We ran rev-vdW-DF2 on HCl adsorbed on Co/Si-terminated CoSi2(110) and found that its minimum adsorbate–surface Cl–Co distance is 2.54 angstrom and its d(Cl–H) in the adsorbate is 1.30 angstrom.